## La₂CrGa₆ (space group #225), (1 1 0) surface, thickness t = 12.6 Å
GGA-PBEsol results
remark: not the ground state
density of states within about 0.2 eV of the Fermi energy: 0.532 states/eV per atom
spin polarization ratio near the Fermi energy: 25.07 %
largest local spin magnetic moment μ_spin: 3.269 μ_B

## MgLaYAg (space group P4mm), (110) surface, 10.6 Å film
GGA-PBEsol results
density of states within about 0.2 eV of the Fermi energy: 1.090 states/eV per atom